Compound & Method & Remark & Schottky barrier height for electrons [eV] & Schottky barrier height for holes [eV] \\
\hline
cubic LaTe (100) on orthorhombic Pb$_{2}$OClF (010) & r2SCAN+rVV10 with HSE06 band edges & this method failed a lab check: a barrier's change between two metals on one substrate & -0.133 & 3.47 \\
monolayer HfS2 on graphite & r2SCAN+rVV10 with HSE06 band edges & this method failed a lab check: a barrier's change between two contacts, against spectra & 0.249 & 1.80 \\
Pm-3m ZrRh3(111) on Fm-3m Rb2O(111) & r2SCAN+rVV10 with HSE06 band edges & this method failed a lab check: a barrier's change between two metals on one substrate & 2.02 & 0.725 \\
cubic MgPd (110) on pyrochlore Gd$_{2}$Sn$_{2}$O$_{7}$ (110) & r2SCAN+rVV10 with HSE06 band edges & this method failed a lab check: a barrier's change between two metals on one substrate; 4f levels left out & 0.934 & 3.62 \\
P63/mmc Ru(0001) on P21/c La2SiO5(010) & r2SCAN+rVV10 with HSE06 band edges & this method failed a lab check: a barrier's change between two metals on one substrate & 2.83 & 3.41 \\
Im-3m Ir3Ge7(110) on P-4m2 InGaAs2(112) [zincblende (110)], fit 3 & r2SCAN+rVV10 with HSE06 band edges & this method failed a lab check: a barrier's change between two metals on one substrate & 0.0425 & 0.517 \\
P6/mmm SrAg5(0001) on P4bm Ba2TiSi2O8(100) & r2SCAN+rVV10 with HSE06 band edges & this method failed a lab check: a barrier's change between two metals on one substrate & 0.964 & 4.90 \\
hexagonal Hf (10$\bar{1}$1) on cubic ZnSe (110) & r2SCAN+rVV10 with HSE06 band edges & this method failed a lab check: a barrier's change between two metals on one substrate & 0.227 & 2.11 \\